A (001) slab of SrCu2Sb2 [P4/nmm] (Sr termination above Sb) was studied in r2SCAN meta-GGA, where its work function equals 2.36 eV.

A (001) slab of ThCr2Si2-type SrPd2Sb2 (Sb termination above 2 Pd) was studied in r2SCAN meta-GGA, where its work function equals 4.60 eV.

Within r2SCAN meta-GGA, the (01-12) surface of Sc4PdPt2 [R-3m] (ending in 2 Sc over 2 Pt) is found to have a work function of 2.80 eV.

Within r2SCAN meta-GGA, a (110) slab of Cu2InSeS2 [Cc] (Cu termination above S and Cu) is found to have a work function of 5.28 eV.

A (110) slab of Zr6Ru7Al16 [Fm-3m] (2 Al termination above 2 Zr) was studied in r2SCAN meta-GGA, where its work function equals 4.20 eV.

A (110) slab of SrNi2B2 [Cmcm] (SrNi2 termination above 2 B) was studied in r2SCAN meta-GGA, where its work function equals 3.33 eV.

A (10-10) slab of β-MoSi2 [P6222] (2 Si termination above Si) was studied in r2SCAN meta-GGA, where its work function equals 4.67 eV. In the lab, MoSi2 (I4/mmm) shows a work function of 4.73 eV.

Within r2SCAN meta-GGA, the (10-11) surface of Sn4P3 [R-3m] (ending in Sn over P and Sn) is found to have a work function of 4.24 eV.

Within r²SCAN+rVV10, a (001) slab of La6SbP2Se3 [C2/m] (half a plane of Sb termination above La) is found to have a work function of 3.56 eV.

A (001) slab of HfTi2Ni4Sb4 [I-42m] (half a plane of Ni termination above HfSb2) was studied in r2SCAN meta-GGA, where its work function equals 4.13 eV.

A (100) slab of V3CrMn4 [P4/mmm] (V3Cr termination above 4 Mn) was studied in r2SCAN meta-GGA, where its work function equals 3.45 eV.

Within r2SCAN meta-GGA, a (100) slab of Cr3Ga [Pm-3n] (half a plane of Cr termination above Cr2Ga) is found to have a work function of 4.25 eV.

A (10-11) slab of PdCrO2 [R-3m] (half a plane of Pd termination above O) was studied in r2SCAN meta-GGA, where its work function equals 5.39 eV.

Within r2SCAN meta-GGA, a (20-1) slab of Tc2P3 [C2/m] (half a plane of TcP termination above P) is found to have a work function of 4.82 eV.

A (110) slab of Ti2NbBi [P4/mmm] (Ti2NbBi termination above Ti2NbBi) was studied in r2SCAN meta-GGA, where its work function equals 4.17 eV.

A (100) slab of LaCr2Al20 [Fd-3m] (2 Al termination above LaAl4) was studied in r2SCAN meta-GGA, where its work function equals 3.91 eV.